Calculated properties

HSE06 on r2SCAN+rVV10 geometries run on isolated slab with 6 metal-atom layers built from bulk P21/c Hf₀.₅Zr₀.₅O₂ in the (100) orientation, hafnium planes alternating with zirconium planes, each surface carrying 1 NH in place of 1 O per 27 Å² cell (remark: not checked against measurements) finished: surface energy (mean of both faces, relative to the crystal and free NH3 and H2O at 0 K) = 2.32 J/m², energy relative to the bulk monoclinic (P21/c) phase and free NH3 and H2O at 0 K = 663.0 meV per cation, energy change from the bare film (per O replaced by NH, taking up NH3 and giving off H2O, negative if favorable) = 1.042 eV
PBE0-D3(BJ)//ωB97X-D3(BJ) run on gas-phase dissociation AlMe(NMe3) → AlMe + NMe3 (remark: not checked against measurements) finished: bond dissociation energy at 0 K = 0.58 eV
r2SCAN-D4//PBE0-D3(BJ) run on the gas-phase reaction TeCl2 + NH3 → TeCl(NH2) + HCl (remark: not checked against measurements) finished: reaction enthalpy at 298 K = 32.0 kJ/mol
RPBE ΔSCF on r2SCAN+rVV10 geometries run on clean (110) surface of NiAl, surface Al atom (bonded to 6 Ni and 2 Al, and to C and Al of the adsorbate; 0.3 Å above the adsorbate-free surface's top heavy atom) beside intact adsorbed AlMe3, surface coverage 1.08 nm⁻² (remark: its lab check passed, but had no case like this) finished: core-level Al 2p3/2 binding-energy shift (relative to the substrate's own line) = 0.26 eV